compound & case & method & remark & ¹⁷O quadrupolar coupling constant C_Q [MHz] \\
\hline
InGaZnO4 in the amorphous state & O atom (bonded to 1 In, 1 Ga and 2 Zn at 1.85 to 2.25 Å), defect-free, melt-quenched sample 5 & r2SCAN with semicore states & such values missed their lab check; a learned potential made the glass & -2.49 \\